crystal, space group, method, result
Gd2Mg15, R-3m, PBE, volume 24.2 A^3/atom
RbSbSe2, No. 2, r2SCAN+rVV10, density ρ 4.66 g cm⁻³; ΔE vs. competing phases -23 meV per atom; atomisation energy per atom 3.08 eV per atom